Computed values

Crystal  Symmetry  Method  Result
monoclinic CsHS3  No. 4  r2SCAN+rVV10  field gradient Vzz (Cs) -3.40 ×10²¹ V/m²; field gradient's asymmetry (Cs) 0.92; quadrupole coupling size (Cs) 0.282 MHz; highest NQR line (Cs) 0.055 MHz; field gradient Vzz (H) 1.28 ×10²¹ V/m²; field gradient's asymmetry (H) 0.13
Cs3In2Br9  P63/mmc  r2SCAN+rVV10  hole mass (in the ab plane) 2.1 m_e; hole mass (along c) 7.5 m_e
tetragonal SrIr4B4 (strontium iridium boride)  No. 86  r2SCAN  interband ε2 (3 eV) 15; interband ε2 (5 eV) 8.8
tetragonal Ti-Co-Rh compound Ti3CoRh2  No. 123  r2SCAN  shear modulus 50.6 GPa; Young's modulus 139 GPa; Poisson ratio 0.38; density 7.90 g/cm³; hydrostatic bulk modulus 190 GPa; universal anisotropy index 1.4
cubic Te3Se  No. 229  r2SCAN+rVV10  formation energy 0.11 eV/atom
Sr2SbAs2  P4/mbm  r2SCAN+rVV10  bulk modulus 50 GPa
orthorhombic Ca2RhGe (calcium rhodium germanide)  No. 38  r2SCAN  plasma frequency 3.44 eV; rms Fermi velocity 4.62 ×10⁵ m/s; resistivity times mean free path 21.0 ×10⁻¹⁶ Ω m²; lowest plasma frequency 1.65 eV; highest plasma frequency 5.13 eV; resistivity times mean free path along best axis 10.5 ×10⁻¹⁶ Ω m²
NaCl-type RaO  -  r2SCAN  bulk over shear modulus 2.09; longitudinal sound speed 3.60 km/s; transverse sound speed 1.94 km/s; mean sound speed 2.17 km/s; Debye temperature 225 K; minimum lattice thermal conductivity 0.51 W/(m K)
monoclinic K2Pb3F8 (potassium lead fluoride)  No. 12  r2SCAN  hole mass (along c) 2.8 m_e; hole mass (along b) 15 m_e
hexagonal LaPdAs (lanthanum palladium arsenide)  No. 194  r2SCAN  interband ε2 (0.5 eV) 2.0; interband ε2 (0.75 eV) 1.5; interband ε2 (1 eV) 1.7; interband ε2 (1.25 eV) 4.1; interband ε2 (1.5 eV) 23; interband ε2 (2 eV) 21
tetragonal Sc-Mg-Ru-Ir compound Sc5Mg2RuIr2  No. 127  r2SCAN  quadrupole coupling size (Ru) 152 MHz; highest NQR line (Ru) 45.5 MHz
hexagonal Dy-Rh-In compound DyRhIn  No. 189  r2SCAN  colour CIELAB (L*) 74; colour CIELAB (a*) 0.00; colour CIELAB (b*) -6; colour CIELAB (C*) 6
orthorhombic La-Ag-Al compound La8AgAl2  No. 71  r2SCAN  density 6.13 g/cm³
monoclinic Ag-Ga-Sn compound AgGaSn  No. 8  r2SCAN  elastic constant (C11) 94.8 GPa; elastic constant (C12) 62.9 GPa; elastic constant (C13) 49.7 GPa; elastic constant (C22) 77.3 GPa; elastic constant (C23) 53.6 GPa; elastic constant (C33) 111 GPa
monoclinic Cu10Te4S13  No. 8  r2SCAN  elastic constant (C11) 82.6 GPa; elastic constant (C12) 37.4 GPa; elastic constant (C13) 35.2 GPa; elastic constant (C22) 78.1 GPa; elastic constant (C23) 17.0 GPa; elastic constant (C33) 68.6 GPa
Cs2Ge3I8  C2/m  r2SCAN+rVV10  formation energy -0.72 eV/atom
rhombohedral LiYS2 (lithium yttrium sulfide)  No. 166  HSE06  calculated band gap 2.90 eV
Y7RhBr12  R-3  r2SCAN + SOC  valence spin splitting 0.00 meV; valence spin splitting coefficient α 0.00 eV Å; conduction spin splitting 0.00 meV; conduction spin splitting coefficient α 0.00 eV Å
orthorhombic Y-Co-Ga compound Y2Co2Ga  No. 71  r2SCAN  permittivity at 633 nm (ε1) -0.03; permittivity at 633 nm (ε2) 20
trigonal RbMgAsCl6  No. 149  r2SCAN+rVV10  electrons per atom (filled shells, Rb 4p) 6.0; band centre from the valence band top (filled shells, Rb 4p) -9.00 eV; electrons per atom (filled shells, As 4s) 2.0; band centre from the valence band top (filled shells, As 4s) -8.83 eV; electrons per atom (filled shells, As 4p) 2.2; electrons per atom (filled shells, Cl 3p) 5.5
rhombohedral CeGa3(BO3)4  No. 155  r2SCAN+U shifted to the HSE06 gap  refractive index at long wavelengths 1.73; electronic permittivity 3.01; refractive index at 589 nm 1.75; birefringence at long wavelengths 0.056; birefringence at 589 nm 0.058; Abbe number 81
orthorhombic Mg-Rh-Al compound MgRh2Al10  No. 63  r2SCAN  electrons per atom (filled shells, Rh 4d) 8.5; band centre from the Fermi level (filled shells, Rh 4d) -3.80 eV; electrons per atom (filled shells, Al 3p) 2.2; band centre from the Fermi level (filled shells, Al 3p) -4.36 eV
orthorhombic LiPdPaS3 (lithium palladium protactinium sulfide)  No. 63  r2SCAN+rVV10  hole mass (along a) 0.73 m_e; hole mass (along c) 3.2 m_e; hole mass (along b) 25 m_e
CoZrBr6  C2/c  r2SCAN+U+rVV10  mean Bader basin volume (Co) 11.5 Å³; mean Bader basin volume (Zr) 12.6 Å³; mean Bader basin volume (Br) 34.6 Å³